First-principles data

Formula	Symmetry	Theory	Result
Ga4RhNiSr2	No. 38	DFT (r2SCAN)	unscreened Drude plasma energy 4.11 eV; lowest of the three principal unscreened plasma energies 3.15 eV; lowest plasmon frequency 12.81 eV; −Re(ε)/Im(ε) at a wavelength of 633 nm 0.63; solar-weighted absorptance of an optically thick sample 40 %; daylight transmission at 10 nm thickness 45 %
ZnTaTi2	No. 123	DFT (r2SCAN)	unscreened Drude plasma energy 4.63 eV; lowest of the three principal unscreened plasma energies 3.36 eV; lowest plasmon frequency 17.19 eV; solar-weighted absorptance of an optically thick sample 41 %; daylight transmission at 10 nm thickness 24 %; width of the photon-energy range with hyperbolic dispersion 0.00 eV
Pt2PTe2	P63/mmc	r2SCAN+rVV10	unscreened Drude plasma energy 4.19 eV; lowest plasmon frequency 19.19 eV; −Re(ε)/Im(ε) at a wavelength of 633 nm 0.15; solar-weighted absorptance of an optically thick sample 37 %; daylight transmission at 10 nm thickness 22 %; width of the photon-energy range with hyperbolic dispersion 0.00 eV
RhCuGa4	I41/amd	DFT (r2SCAN)	unscreened Drude plasma energy 6.88 eV; lowest of the three principal unscreened plasma energies 6.61 eV; lowest plasmon frequency 14.97 eV; −Re(ε)/Im(ε) at a wavelength of 633 nm 1.1; solar-weighted absorptance of an optically thick sample 25 %; daylight transmission at 10 nm thickness 32 %
La4Sb2AsTe	No. 10	r2SCAN+rVV10	unscreened Drude plasma energy 3.11 eV; lowest of the three principal unscreened plasma energies 3.05 eV; lowest plasmon frequency 0.90 eV; spectral width of the transmission window above the plasmon 0.26 eV; solar-weighted absorptance of an optically thick sample 65 %; daylight transmission at 10 nm thickness 43 %
Ga4Pd8Ca	No. 139	DFT (r2SCAN)	unscreened Drude plasma energy 4.33 eV; lowest of the three principal unscreened plasma energies 4.24 eV; −Re(ε)/Im(ε) at a wavelength of 633 nm 0.42; solar-weighted absorptance of an optically thick sample 35 %; daylight transmission at 10 nm thickness 28 %; width of the photon-energy range with hyperbolic dispersion 0.00 eV
AlAg2SrSi	No. 44	DFT (r2SCAN)	unscreened Drude plasma energy 4.71 eV; lowest of the three principal unscreened plasma energies 3.90 eV; lowest plasmon frequency 11.75 eV; solar-weighted absorptance of an optically thick sample 48 %; daylight transmission at 10 nm thickness 27 %; width of the photon-energy range with hyperbolic dispersion 0.08 eV
BiSbAs	No. 12	r2SCAN+rVV10	unscreened Drude plasma energy 2.22 eV; lowest of the three principal unscreened plasma energies 2.11 eV; lowest plasmon frequency 15.62 eV; solar-weighted absorptance of an optically thick sample 37 %; daylight transmission at 10 nm thickness 12 %; width of the photon-energy range with hyperbolic dispersion 0.00 eV
AuBa	No. 221	DFT (r2SCAN)	unscreened Drude plasma energy 5.41 eV; lowest plasmon frequency 2.77 eV; spectral width of the transmission window above the plasmon 0.00 eV; −Re(ε)/Im(ε) at a wavelength of 633 nm 0.29; solar-weighted absorptance of an optically thick sample 47 %; daylight transmission at 10 nm thickness 54 %
SnZnSc	No. 194	DFT (r2SCAN)	unscreened Drude plasma energy 2.33 eV; lowest of the three principal unscreened plasma energies 2.03 eV; lowest plasmon frequency 14.04 eV; solar-weighted absorptance of an optically thick sample 46 %; daylight transmission at 10 nm thickness 21 %; width of the photon-energy range with hyperbolic dispersion 0.00 eV
InZnAg2Mg	No. 156	DFT (r2SCAN)	unscreened Drude plasma energy 6.76 eV; lowest of the three principal unscreened plasma energies 6.70 eV; lowest plasmon frequency 9.39 eV; solar-weighted absorptance of an optically thick sample 34 %; daylight transmission at 10 nm thickness 14 %; width of the photon-energy range with hyperbolic dispersion 0.00 eV
Ti5CoZn4	P4/mmm	DFT (r2SCAN)	unscreened Drude plasma energy 2.93 eV; lowest of the three principal unscreened plasma energies 1.55 eV; lowest plasmon frequency 14.87 eV; solar-weighted absorptance of an optically thick sample 46 %; daylight transmission at 10 nm thickness 24 %; width of the photon-energy range with hyperbolic dispersion 0.00 eV
Zn2Pd2Y	No. 139	DFT (r2SCAN)	unscreened Drude plasma energy 5.76 eV; lowest of the three principal unscreened plasma energies 5.33 eV; lowest plasmon frequency 10.16 eV; −Re(ε)/Im(ε) at a wavelength of 633 nm 1.2; solar-weighted absorptance of an optically thick sample 29 %; daylight transmission at 10 nm thickness 41 %
Ag2RbBr4	No. 131	r2SCAN+rVV10	unscreened Drude plasma energy 1.92 eV; lowest of the three principal unscreened plasma energies 0.05 eV; lowest plasmon frequency 1.13 eV; spectral width of the transmission window above the plasmon 0.51 eV; −Re(ε)/Im(ε) at a wavelength of 633 nm 0.04; solar-weighted absorptance of an optically thick sample 80 %
IrFe8	No. 139	DFT (r2SCAN)	unscreened Drude plasma energy 5.29 eV; lowest of the three principal unscreened plasma energies 5.14 eV; lowest plasmon frequency 15.87 eV; −Re(ε)/Im(ε) at a wavelength of 633 nm 0.09; solar-weighted absorptance of an optically thick sample 39 %; daylight transmission at 10 nm thickness 23 %
Sn4In4Mg3	No. 12	DFT (r2SCAN)	unscreened Drude plasma energy 6.52 eV; lowest of the three principal unscreened plasma energies 5.49 eV; lowest plasmon frequency 12.22 eV; −Re(ε)/Im(ε) at a wavelength of 633 nm 1.6; solar-weighted absorptance of an optically thick sample 17 %; daylight transmission at 10 nm thickness 17 %
Sn4CuRh3Ca2	No. 115	DFT (r2SCAN)	unscreened Drude plasma energy 4.36 eV; lowest of the three principal unscreened plasma energies 3.14 eV; lowest plasmon frequency 12.34 eV; −Re(ε)/Im(ε) at a wavelength of 633 nm 0.70; solar-weighted absorptance of an optically thick sample 34 %; daylight transmission at 10 nm thickness 43 %
V3RbF9	No. 191	r2SCAN+U	unscreened Drude plasma energy 1.16 eV; lowest of the three principal unscreened plasma energies 0.65 eV; lowest plasmon frequency 1.16 eV; interband absorption edge 5.45 eV; spectral width of the transmission window above the plasmon 4.29 eV; solar-weighted absorptance of an optically thick sample 91 %
HgPd2Ca2	No. 71	DFT (r2SCAN)	unscreened Drude plasma energy 5.23 eV; lowest of the three principal unscreened plasma energies 4.50 eV; lowest plasmon frequency 9.44 eV; −Re(ε)/Im(ε) at a wavelength of 633 nm 0.45; solar-weighted absorptance of an optically thick sample 40 %; daylight transmission at 10 nm thickness 41 %
GaIn3Pt2Sc2	No. 8	DFT (r2SCAN)	unscreened Drude plasma energy 3.81 eV; lowest of the three principal unscreened plasma energies 3.15 eV; lowest plasmon frequency 13.04 eV; −Re(ε)/Im(ε) at a wavelength of 633 nm 0.02; solar-weighted absorptance of an optically thick sample 44 %; daylight transmission at 10 nm thickness 24 %
Sn4Zn2Li3	No. 194	DFT (r2SCAN)	unscreened Drude plasma energy 3.24 eV; lowest of the three principal unscreened plasma energies 2.61 eV; lowest plasmon frequency 13.00 eV; solar-weighted absorptance of an optically thick sample 51 %; daylight transmission at 10 nm thickness 19 %; width of the photon-energy range with hyperbolic dispersion 0.00 eV
ZnSc2N	No. 63	DFT (r2SCAN)	unscreened Drude plasma energy 2.91 eV; lowest of the three principal unscreened plasma energies 1.37 eV; lowest plasmon frequency 13.25 eV; solar-weighted absorptance of an optically thick sample 50 %; daylight transmission at 10 nm thickness 36 %; width of the photon-energy range with hyperbolic dispersion 0.00 eV
LaYGa2	Fm-3m	DFT (r2SCAN)	unscreened Drude plasma energy 4.10 eV; lowest plasmon frequency 11.35 eV; interband absorption edge 0.36 eV; −Re(ε)/Im(ε) at a wavelength of 633 nm 0.25; solar-weighted absorptance of an optically thick sample 38 %; daylight transmission at 10 nm thickness 17 %
NbCuAl	I4mm	DFT (r2SCAN)	unscreened Drude plasma energy 4.64 eV; lowest of the three principal unscreened plasma energies 2.57 eV; lowest plasmon frequency 17.62 eV; solar-weighted absorptance of an optically thick sample 43 %; daylight transmission at 10 nm thickness 25 %; width of the photon-energy range with hyperbolic dispersion 0.09 eV
MgSr2BaO	No. 123	r2SCAN+rVV10	unscreened Drude plasma energy 2.72 eV; lowest of the three principal unscreened plasma energies 2.64 eV; lowest plasmon frequency 5.89 eV; −Re(ε)/Im(ε) at a wavelength of 633 nm 0.06; solar-weighted absorptance of an optically thick sample 52 %; daylight transmission at 10 nm thickness 51 %
SnRu5Ta2B2	No. 127	DFT (r2SCAN)	unscreened Drude plasma energy 2.98 eV; lowest of the three principal unscreened plasma energies 1.46 eV; solar-weighted absorptance of an optically thick sample 49 %; daylight transmission at 10 nm thickness 17 %; width of the photon-energy range with hyperbolic dispersion 0.00 eV; ⟨ε2^inter⟩ (800–2500 nm) 15
Al2Mg9La	No. 141	DFT (r2SCAN)	unscreened Drude plasma energy 2.88 eV; lowest of the three principal unscreened plasma energies 2.72 eV; lowest plasmon frequency 11.31 eV; −Re(ε)/Im(ε) at a wavelength of 633 nm 0.75; solar-weighted absorptance of an optically thick sample 26 %; daylight transmission at 10 nm thickness 17 %
SnNbHfC	No. 186	DFT (r2SCAN)	unscreened Drude plasma energy 5.01 eV; lowest of the three principal unscreened plasma energies 3.20 eV; lowest plasmon frequency 17.35 eV; solar-weighted absorptance of an optically thick sample 44 %; daylight transmission at 10 nm thickness 27 %; width of the photon-energy range with hyperbolic dispersion 0.00 eV
Al2InTi3	No. 123	DFT (r2SCAN)	unscreened Drude plasma energy 4.24 eV; lowest of the three principal unscreened plasma energies 2.41 eV; lowest plasmon frequency 15.71 eV; solar-weighted absorptance of an optically thick sample 45 %; daylight transmission at 10 nm thickness 27 %; width of the photon-energy range with hyperbolic dispersion 0.00 eV
Zn3Ba2Si4	No. 12	DFT (r2SCAN)	unscreened Drude plasma energy 2.19 eV; lowest of the three principal unscreened plasma energies 1.63 eV; lowest plasmon frequency 12.57 eV; solar-weighted absorptance of an optically thick sample 48 %; daylight transmission at 10 nm thickness 23 %; width of the photon-energy range with hyperbolic dispersion 0.00 eV
Ga2CuHf	No. 63	DFT (r2SCAN)	unscreened Drude plasma energy 3.87 eV; lowest of the three principal unscreened plasma energies 3.61 eV; lowest plasmon frequency 14.90 eV; solar-weighted absorptance of an optically thick sample 46 %; daylight transmission at 10 nm thickness 24 %; width of the photon-energy range with hyperbolic dispersion 0.00 eV
Pt2HfMg3	No. 26	DFT (r2SCAN)	unscreened Drude plasma energy 3.86 eV; lowest of the three principal unscreened plasma energies 2.84 eV; lowest plasmon frequency 12.92 eV; −Re(ε)/Im(ε) at a wavelength of 633 nm 0.40; solar-weighted absorptance of an optically thick sample 36 %; daylight transmission at 10 nm thickness 27 %